We ran r2SCAN+D3(BJ) on ZrAuGaSn [Pmmm, orthorhombic] and found that its density of states within about 0.4 eV of the Fermi energy is 0.409 states/eV per atom.
We ran WC on Ca3Mg2NbO6 [C2, monoclinic] (remark: doubtful: it includes the strain energy of another functional's geometry) and found that its ΔE_mix vs. C2/m Mg5NbO6 and C2/m Ca5NbO6 is 31.60 meV per atom.